Computed values

According to LDA + Kubo-Greenwood on PBEsol geometries, amorphous FeSi2 (melt-quenched, begun with parallel moments, atoms at rest) (remark: the same calculation in PBEsol missed its lab check on glasses; the true value may be far higher, owing to localization; it may even be an insulator; such Si-rich glasses come out far too low; functionals differ widely on it; a learned potential made the glass) has a residual resistivity of one spin channel alone (spin parallel to the starting moments) of 1500 μΩ cm and a residual resistivity of one spin channel alone (spin antiparallel to the starting moments) of 1500 μΩ cm. At the PBEsol + Kubo-Greenwood level, random substitution of cobalt by silicon in Co (P63/mmc, hexagonal) (12.0 per 100 host sites, ferromagnetic initial configuration, static lattice, directionally averaged) (remark: not checked against measurements) shows a residual resistivity ρ_↑ of the spin channel parallel to the initial magnetic moments of 57 uOhm cm and a single-spin-channel residual resistivity ρ_0 (spin antiparallel to the initial magnetisation) of 210 uOhm cm. According to PBEsol + Kubo-Greenwood, antisite disorder in CoSi (P213) (long-range order parameter 0.50, where 1 is ordered and 0 random, begun with parallel moments, atoms at rest, averaged over directions) (remark: not checked against measurements; the true value may be far higher, owing to localization; the lattice partly rebuilt itself on relaxing; a cell changed shape, which a film might not allow; not fully relaxed) has a residual resistivity ρ_↑ of the spin channel parallel to the initial magnetic moments of 510 uOhm cm and a single-spin-channel residual resistivity ρ_0 (spin antiparallel to the initial magnetisation) of 530 uOhm cm. At the PBEsol + Kubo-Greenwood level, randomly distributed substitutional V on Al sites in Al3V (I4/mmm, tetragonal) (D022 structure, 6.2 per 100 lattice sites, or 8% of the Al sites, begun with parallel moments, atoms at rest, averaged over directions) (remark: not checked against measurements; unreliable and perhaps mostly an artifact, as the method gives even the perfect crystal a sizable resistivity; the host has few or slow carriers, so it may be off severalfold) shows a residual resistivity ρ_↑ of the spin channel parallel to the initial magnetic moments of 690 uOhm cm and a single-spin-channel residual resistivity ρ_0 (spin antiparallel to the initial magnetisation) of 700 uOhm cm.